DFT results

Crystal	Space group	Functional	Static permittivity entered in the AMSET transport calculation	Effective polar phonon energy [meV]
ordered Mg0.5Hg0.25Cd0.25Se	I-42m, #121	phonons at Γ and the response to a field (r²SCAN+rVV10)	10.1	19